DFT results

Compound  Space group  System  Theory  Remark  Result
Al7 N8 Sc1  Cm  P in an interstitial position (P$_\text{i}$), an ordered alloy  hybrid DFT (HSE06)  this charge state isn't settled  d$_{min}$(P–N), q = +3 1.67 Å; d$_{min}$(P–N), q = 0 1.65 Å; d$_{min}$(P–N), q = -1 1.66 Å
Al7 B1 N8  Cm  substitutional P on the B site (PB), an ordered alloy  hybrid DFT (HSE06)  this charge state isn't settled  d$_{min}$(P–N), q = +2 1.69 Å; distance of the P atom from the lattice site, charge +2 0.04 Å; d$_{min}$(P–N), q = 0 1.75 Å; distance of the P atom from the lattice site, charge 0 0.05 Å; d$_{min}$(P–N), q = -2 1.81 Å; distance of the P atom from the lattice site, charge -2 0.50 Å
Si2CN4  Aea2  P on Si's site  DFT (r2SCAN)  -  d$_{min}$(P–N), q = +1 1.60 Å; distance of the P atom from the lattice site, charge +1 0.03 Å; d$_{min}$(P–N), q = -1 1.73 Å; distance of the P atom from the lattice site, charge -1 0.48 Å
wurtzite gallium nitride  P6$_3$mc  substitutional P on the Ga site (PGa)  DD-RSH-CAM  -  d$_{min}$(P–N), q = +2 1.69 Å; distance of the P atom from the lattice site, charge +2 0.01 Å
InAl7N8  Cm  P on In's site, an ordered alloy  DFT (r2SCAN)  -  d$_{min}$(P–N), q = +2 1.69 Å; distance of the P atom from the lattice site, charge +2 0.02 Å; d$_{min}$(P–N), q = 0 1.77 Å; distance of the P atom from the lattice site, charge 0 0.10 Å
α-silicon nitride  P31c  substitutional P on the Si site (PSi), on the 6c site with 4 N neighbours at a mean 1.73 Å  DD-RSH-CAM  this charge state isn't settled  d$_{min}$(P–N), q = +1 1.64 Å; distance of the P atom from the lattice site, charge +1 0.01 Å; d$_{min}$(P–N), q = -1 1.67 Å; distance of the P atom from the lattice site, charge -1 0.96 Å; d$_{min}$(P–N), q = -3 1.72 Å; distance of the P atom from the lattice site, charge -3 0.87 Å
sinoite (disilicon dinitride oxide)  -  substitutional P on the O site (PO)  DFT (r2SCAN)  -  d$_{min}$(P–N), q = +3 1.94 Å; distance of the P atom from the lattice site, charge +3 2.05 Å; d$_{min}$(P–N), q = +2 1.97 Å; distance of the P atom from the lattice site, charge +2 1.27 Å; d$_{min}$(P–Si), q = +1 2.10 Å; distance of the P atom from the lattice site, charge +1 1.11 Å
Al3 N4 Y1  Cm  substitutional P on the Al site (PAl), an ordered alloy, on the 2a site with 4 N neighbours at a mean 1.96 Å  DFT (r2SCAN)  -  d$_{min}$(P–N), q = -3 1.78 Å; distance of the P atom from the lattice site, charge -3 0.81 Å